First-principles data

With r2SCAN+rVV10, we obtain for ordered FeS0.25Te0.75 (space group P4mm, tetragonal) a total magnetic moment per atom of 1.4 Bohr magnetons per atom.
With WC, we obtain for Cu2HgGeSeTe3 (space group Cm, monoclinic) ((001) biaxial strain, ε = -2.4%) a density of states within about 0.2 eV of the Fermi energy of 0.065 states/eV per atom.
Calculations on Zr2Nb3CrN6 (space group P3m1, trigonal) (FM spin arrangement) with GGA-PBEsol yield a density of states within about 0.4 eV of the Fermi energy of 0.413 states/eV per atom, a spin polarisation near the Fermi level of -4.59 % and a largest atomic spin magnetic moment of 1.898 Bohr magnetons.
Calculations on K2IrBr5 (space group P4/mmm, tetragonal) with DFT-LDA yield a density of states within about 0.2 eV of the Fermi energy of 0.496 states/eV per atom.
Calculations on Ti4CoAu (space group P4/mmm) with vdW-DF-cx yield a density of states within about 0.2 eV of the Fermi energy of 0.652 states/eV per atom, a spin polarisation near the Fermi level of -2.60 % and a largest atomic spin magnetic moment of 0.444 Bohr magnetons.
With LDA+U, we obtain for TiW2O8 (space group P-3m1, trigonal) a reciprocal of the direction-averaged inverse hole effective mass of 3.610 m₀.
Calculations on Rh3PO7 (space group R3m) with SevenNet-0 (machine-learned potential) yield a G_VRH of 27.65 GPa, a polycrystalline Young's modulus (Hill) of 78.30 GPa, an elastic tensor component C11 of 165.0 GPa, an elastic tensor component C12 of 128.0 GPa, an elastic tensor component C13 of 156.4 GPa and an elastic tensor component C33 of 269.2 GPa.
With SG4, we obtain for BaMg3Ge8O20 (space group Pm) an electron effective mass of 0.30 m₀.
With r²SCAN, we obtain for Y4CoPtPd (space group P2/m) a calculated Eg of 0.0 eV.
With HSE, we obtain for BaLaFeTaO6 (space group Cm, monoclinic) a largest atomic spin magnetic moment of 3.672 Bohr magnetons.
Calculations on Mg2GeSiO6 (space group Cc, monoclinic) (+1.2% [001] uniaxial strain) with MACE-MPA-0 (machine-learned potential) yield a cell volume per atom of 11 A^3/atom.
With GGA-PBEsol, we obtain for Pt2VTeSe5 (space group Cm) (remark: without LO-TO splitting) a highest optical phonon frequency at Γ of 339 1/cm.
With r²SCAN, we obtain for CuCPS (space group Cm, monoclinic) an E_f of 0.4 eV per atom.
Calculations on In3PAs2 (space group I-4m2, tetragonal) with r²SCAN yield a Debye characteristic temperature from elastic data of 265.3 K.
With r²SCAN, we obtain for Ag3Rh3Ir6Al4 (space group Cm) a cell volume per atom of 15 A^3/atom.
Calculations on Sc4Ag2TlAl (space group R-3m, rhombohedral) with HSE yield a calculated Eg of 0.0 eV.
Calculations on YZnAl (space group P6_3/mmc, hexagonal) with r2SCAN+SOC yield a cell volume per atom of 21 A^3/atom.
Calculations on ordered TaTe1.75S0.25 (space group Pm, monoclinic) ((001) biaxial strain, ε = +3%) with r2SCAN+D3(BJ) yield a density of states within about 0.4 eV of the Fermi energy of 0.520 states/eV per atom, a strain energy of 20.30 meV atom⁻¹ and an average in-plane stress (σxx + σyy)/2 (tensile > 0) of 4.005 GPa.
With GGA-PBEsol, we obtain for Cr3Al2C2 (space group Cmmm, orthorhombic) (remark: not the ground state) a total magnetic moment per atom of 0.3 Bohr magnetons per atom.
Calculations on Zr4GaSi (space group I422, tetragonal) (external pressure of 6 GPa) with GGA-PBEsol yield a calculated Eg of 0.0 eV.
With GGA-PBEsol, we obtain for ZrNbCr2Ge2 (space group P4mm, tetragonal) a cell volume per atom of 15 A^3/atom.
With GGA-PBEsol, we obtain for ZrNiGe (space group P4/nmm, tetragonal) a cell volume per atom of 15 A^3/atom.
Calculations on MnTe (space group I-4m2) with r2SCAN-L yield a total magnetic moment per atom of 0.0 Bohr magnetons per atom.
With SOGGA, we obtain for Mn2FeAl3 (space group P4/mmm, tetragonal) ((001) biaxial strain, ε = -1%) a density of states within about 0.4 eV of the Fermi energy of 0.867 states/eV per atom and a largest atomic spin magnetic moment of 2.066 Bohr magnetons.
With HSE, we obtain for Al2InGa5As7Sb (space group Pm) (+1% uniaxial strain along [001]) (remark: doubtful: the result may owe much to the strain of another method's geometry) a calculated Eg of 0.3 eV.
Calculations on CrMo2C2 (space group R-3m, rhombohedral) (in the unit cell of VMo2C2) with r2SCAN+rVV10 yield a total magnetic moment per atom of 0.4 Bohr magnetons per atom.
With PET-OMat-S (machine-learned potential), we obtain for Nb4Al2CN (space group P-31m, trigonal) a G_VRH of 92.78 GPa, a polycrystalline Young's modulus (Hill) of 234.5 GPa, an elastic tensor component C11 of 260.4 GPa, an elastic tensor component C12 of 77.28 GPa, an elastic tensor component C13 of 139.7 GPa and an elastic tensor component C33 of 273.3 GPa.
Calculations on AuAlGeSe4 (space group I-4) with GGA-PBEsol yield an E_f of -0.4 eV per atom.
With OFR2, we obtain for Co3Al2 (space group P4/mmm) (+0.5% biaxial strain in the (001) plane) a density of states within about 0.2 eV of the Fermi energy of 0.620 states/eV per atom, a spin polarisation near the Fermi level of -20.64 % and a largest atomic spin magnetic moment of 1.886 Bohr magnetons.
With v2-sregTM, we obtain for Ta2TiSiC4 (space group P3m1, trigonal) (P3m1 chemical order, 20% hetero-pairs) a density of states within about 0.4 eV of the Fermi energy of 0.282 states/eV per atom.
Calculations on CBrN (space group Imm2, orthorhombic) with rVV10 yield a cell volume per atom of 23 A^3/atom.
With GAM, we obtain for In2Si2O7 (space group Fd-3m) (-1% biaxial strain in the (001) plane) a strain energy of 3.119 meV atom⁻¹ and an average in-plane stress (σxx + σyy)/2 (tensile > 0) of -4.580 GPa.